Simulation summary

We ran HSE06 on GaAl₂Zr [I4/mmm] (remark: doubtful: it includes the strain energy of another functional's geometry) and found that its E_form is -0.6 eV per atom. When GaIn₂AsSb₂ [I4̄m2] is calculated with r²SCAN+SOC, the mean atomic volume is 31 Å³/atom.